1. trisilicon tetranitride, silicon recoil atom, one simulation in a β-Si<sub>3</sub>N<sub>4</sub>-type supercell of 182 atoms at 0 K, 39.1 eV transferred to an atom bound to 4 N atoms, driving it away from one of them roughly 3° off that bond's line, 68° off the direction of a bonded atom and 87° off the c direction, along a line passing 1.4 Å from the N atom 4.8 Å further on: r²SCAN (remark: not checked against measurements) trajectory maximum of E<sub>pot</sub> − E<sub>pot</sub>(perfect crystal) 31.49 eV